hydrolysis of the Ge–H bond in the germanium cluster model GeH(GeH3)(OH)–H in aqueous solution, +3 explicit H2O, pure H2O, direct, no adduct by PBE0-D3(BJ)/SMD//B3LYP-D4 (remark: this method missed its lab check; the change with temperature is unreliable; ωB97M-V's barriers for Ge and SiGe are far above those from measured etch rates) => log10 of the Eyring rate per bond in s⁻¹ (80 °C, in pure water) -10.7, log10 of the Eyring rate per bond in s⁻¹ (160 °C, in pure water) -7.9
aqueous-phase reaction in which peroxyacetic acid oxidizes the Si–H bond of the silicon model cluster Si(SiH3)F2–H, explicit solvation by 3 extra waters, 1 molar etchant, oxidation in more than one elementary step by ωB97M-V/C-PCM//B3LYP-D4 (remark: this method missed its lab check; the change with temperature is unreliable) => log10 of the Eyring rate per bond in s⁻¹ (80 °C, 1 mol/L of etchant) -1.3
Si-Si bond cleavage in Si(SiH3)(OH)F-SiH3 (a cluster model of silicon) by HF in aqueous solution, 3 additional explicit H₂O, etchant at 1 mol L⁻¹, associative reaction path by DLPNO-CCSD(T)/CBS//B3LYP-D4 plus ωB97M-V/SMD solvation (remark: this method missed its lab check; the change with temperature is unreliable) => log10 of the Eyring rate per bond in s⁻¹ (80 °C, 1 mol/L of etchant) -1.9
Ge–H bond cleavage in the germanium cluster model GeH(GeH3)(OH)-H by HF2⁻ in aqueous solution, 1 M etchant, +3 explicit H2O, direct reaction, no adduct formed by PBE0-D3(BJ)/SMD//B3LYP-D4 (remark: this method missed its lab check; the change with temperature is unreliable; ωB97M-V's barriers for Ge and SiGe are far above those from measured etch rates) => log10 of the Eyring rate per bond in s⁻¹ (80 °C, 1 mol/L of etchant) -5.7
aqueous-phase scission of the Si-O linkage by H3PO4 in the Si(CH3)2F-OSiH3 cluster representing a low-κ SiCOH dielectric, 3 additional explicit H₂O, etchant at 1 mol L⁻¹, associative reaction path by r2SCAN-D4/SMD//B3LYP-D4 (remark: this method missed its lab check; the change with temperature is unreliable) => log10 of the Eyring rate per bond in s⁻¹ (80 °C, 1 mol/L of etchant) -0.5, log10 of the Eyring rate per bond in s⁻¹ (160 °C, 1 mol/L of etchant) -0.1
aqueous cleavage of the Si-O bond of SiF2-O in the ring SiF2O(SiH2O)4 (a cluster model of SiO2) by F⁻, 3 additional explicit H₂O, etchant at 1 mol L⁻¹, associative reaction path by LC-ωPBE-D3(BJ)/SMD//B3LYP-D4 (remark: this method missed its lab check; the change with temperature is unreliable) => log10 of the Eyring rate per bond in s⁻¹ (80 °C, 1 mol/L of etchant) 5.5
cleavage of the Si–Br bond in the SiH(SiH3)2–Br cluster model of halogen-etched silicon by OH⁻ in aqueous solution, 1 M etchant, +3 explicit H2O, direct reaction, no adduct formed by LC-ωPBE-D3(BJ)/SMD//B3LYP-D4 (remark: this method missed its lab check; the change with temperature is unreliable; rough, as its top isn't a saddle) => log10 of the Eyring rate per bond in s⁻¹ (80 °C, 1 mol/L of etchant) 5.9
Y(OH)F(H2O)–OY(OH)2(H2O) + H2O (aqueous Y–O cleavage, Y2O3 cluster model), pure-water hydrolysis, 3 explicit water molecules added by LC-ωPBE-D3(BJ)/SMD//B3LYP-D4 (remark: this method missed its lab check; the change with temperature is unreliable; the metal has fewer neighbors than in many solids, so may react far more easily than its film; the metal may hold too few waters; ωB97M-V's barriers on metals are below measured ones; forms with a further bridge, which can be much lower, were left out) => log10 of the Eyring rate per bond in s⁻¹ (80 °C, in pure water) 6.3, log10 of the Eyring rate per bond in s⁻¹ (160 °C, in pure water) 7.2
aqueous cleavage of the Si-F bond of Si(OH)3-F by HO2⁻ (keeping its O-O bond), 3 additional explicit H₂O, etchant at 1 mol L⁻¹, associative reaction path by ωB97M-V/C-PCM//B3LYP-D4 (remark: this method missed its lab check; the change with temperature is unreliable) => log10 of the Eyring rate per bond in s⁻¹ (80 °C, 1 mol/L of etchant) 8.5
aqueous cleavage of the Si-C bond of SiF-CH2 at a corner of the cage Si4(CH2)6, whose other corners bear H (a cluster model of SiC) by water, pure water, 3 explicit water molecules added, via the associative pathway by LC-ωPBE-D3(BJ)/SMD//B3LYP-D4 (remark: this method missed its lab check; the change with temperature is unreliable) => log10 of the Eyring rate per bond in s⁻¹ (80 °C, in pure water) -17.5, log10 of the Eyring rate per bond in s⁻¹ (160 °C, in pure water) -13.2
Ga–P bond cleavage in Ga(OH)2(H2O)-PH2 (a cluster model of GaP) by HF in aqueous solution, with 4 extra explicit water molecules and 1 M etchant, route where the new group first attaches to the metal by ωB97M-V/C-PCM//B3LYP-D4 (remark: this method missed its lab check; the change with temperature is unreliable; the metal has fewer neighbors than in many solids, so may react far more easily than its film; the metal may hold too few waters; ωB97M-V's barriers on metals are below measured ones) => log10 of the Eyring rate per bond in s⁻¹ (80 °C, 1 mol/L of etchant) 0.9
OH⁻-induced Si–C bond scission in Si(OH)F2–CH3 (low-k OSG cluster model) in aqueous solution, 3 additional explicit H₂O, etchant at 1 mol L⁻¹, associative reaction path by PBE0-D3(BJ)/SMD//B3LYP-D4 (remark: this method missed its lab check; the change with temperature is unreliable) => log10 of the Eyring rate per bond in s⁻¹ (80 °C, 1 mol/L of etchant) -8.6
Si–Si bond cleavage by water in the Si cluster model SiF3-SiH3 in the aqueous phase, pure water, 3 explicit water molecules added, via the associative pathway by ωB97M-V/C-PCM//B3LYP-D4 (remark: this method missed its lab check; the change with temperature is unreliable) => log10 of the Eyring rate per bond in s⁻¹ (80 °C, in pure water) -5.4, log10 of the Eyring rate per bond in s⁻¹ (160 °C, in pure water) -3.5
Si–Si bond breaking by F⁻ attack on Si(OH)3-SiH2OH in water (cluster model for Si), 3 additional explicit H₂O, etchant at 1 mol L⁻¹, associative reaction path by r2SCAN-D4/SMD//B3LYP-D4 (remark: this method missed its lab check; the change with temperature is unreliable; a lower path may exist) => log10 of the Eyring rate per bond in s⁻¹ (80 °C, 1 mol/L of etchant) 2.7
aqueous-phase scission of the germanium–oxygen bond in GeCl2(OH)-OGeH3 (a molecular model for GeO2) by the OH⁻ ion, 3 additional explicit H₂O, etchant at 1 mol L⁻¹, associative reaction path by ωB97M-V/C-PCM//B3LYP-D4 (remark: this method missed its lab check; the change with temperature is unreliable) => log10 of the Eyring rate per bond in s⁻¹ (80 °C, 1 mol/L of etchant) 4.7
the aqueous cleavage of the Si-O bond of Si(OPO(OH)2)(OSiH3)2-OSiH3 (a cluster model of SiO2) by acid hydrolysis with H3O⁺, 3 further explicit waters, etchant at 1 mol/L, associative path by ωB97M-V/C-PCM//B3LYP-D4 (remark: this method missed its lab check; the change with temperature is unreliable; probably too high, as the hydronium must stay beside the bond) => log10 of the Eyring rate per bond in s⁻¹ (80 °C, 1 mol/L of etchant) 0.8, log10 of the Eyring rate per bond in s⁻¹ (160 °C, 1 mol/L of etchant) 0.8